Crystal, Symmetry, Case, Method, Remark, Defect–defect interaction energy (negative if attractive) [eV]
Cr₁₆Si₂Al₉, "C2/m, No. 12", two solute atoms near each other, DFT (LDA), doubtful: it includes the strain energy of another functional's geometry, 0.132
Cu₁₀In₅B₅As₂S₁₈, "P1, No. 1", intermediate pair, DFT-HSE06, doubtful: it includes the strain energy of another functional's geometry, -0.242
LiPb₅Cd₂Te₈, "P1, No. 1", far configuration, DFT (LDA), doubtful: it includes the strain energy of another functional's geometry, -0.043
Ag₄In₂B₂PSe₇, "P1, No. 1", intermediate pair, DFT-r2SCAN, doubtful, -0.203
Ca₆GaAu₇, "P1, No. 1", far configuration, DFT-HSE06, doubtful: it includes the strain energy of another functional's geometry, -0.214
WTiMo2Se7S, P1, middle pair, rVV10, doubtful: the reference from which the result counts may be unsound, 0.070
Cs3Cd3SCl5Br3, Cm, far pair, DFT-r2SCAN, doubtful, -0.198
Hf₆Ta₄Ga₅Ge, "Amm2, No. 38", far configuration, N12, doubtful: it includes the strain energy of another functional's geometry, 0.007
Ga6Al9As2P10Sb3, C2, middle pair, DFT-HSE06, doubtful: the reference from which the result counts may be unsound, 0.034
Pt₁₂HfIn₇, "P3m1, No. 156", intermediate pair, DFT-HSE06, doubtful: it includes the strain energy of another functional's geometry, -0.732
Nb₂Pt₂S₇Br, "Cm, No. 8", far configuration, HSE06+D3(BJ), doubtful: it includes the strain energy of another functional's geometry, 1.071
Cu4Zn2Si2TeSe7, P1, close pair, vdW-DF2, doubtful: it includes the strain energy of another functional's geometry, 0.127